Simulation summary

According to HSE06-D3(BJ)//r2SCAN+rVV10, the etch step (*N)3Si(NH2) + HCl(g) → (*N)2SiCl(NH2) + *NH (HCl breaking the Si-N back bond) on (10$\bar{1}$0) face of beta-Si$_3$N$_4$ carrying 4.5 NH$_2$ and 4.5 NH groups per square nanometer (1.32 nm² surface cell) (remark: the saddle covers only a later part of the step) has a theoretical transition-state bandgap of the thin slab with surface states of 4.66 eV.

At the HSE06-D3(BJ)//r2SCAN+rVV10 level, the etch step (*Ge)2(*GeH)GeH + NF2(g) → (*Ge)2(*GeH)Ge• + NHF2(g) (NF2• taking H) on Ge(100)-(2×1), with one H on each dimer atom (1.28 nm² cell) (remark: its k-points omit Γ, so the gap may be too wide) shows a theoretical initial thin-slab band gap including surface states of 1.74 eV, a slab HOMO energy vs. vacuum before the reaction step of -5.11 eV, a position of the slab's lowest empty level prior to reaction, with the vacuum level set to zero of -3.36 eV, a theoretical transition-state bandgap of the thin slab with surface states of 1.07 eV, a theoretical electronic band gap of the thin slab model at the end of the step, including surface states, with any evolved gas removed of 1.10 eV and a vacuum-aligned highest occupied level of the product slab, free of gaseous products of -5.12 eV.